Crystal	Symmetry	Theory	Remark	Energy of mixing from Pb4SSeTe2 and Sn4SSeTe2 in the P4mm structure [meV/atom]
tetragonal Sn₅Pb₃S₂Se₂Te₄	No. 107	PBE0	doubtful: it includes the strain energy of another functional's geometry	-3.434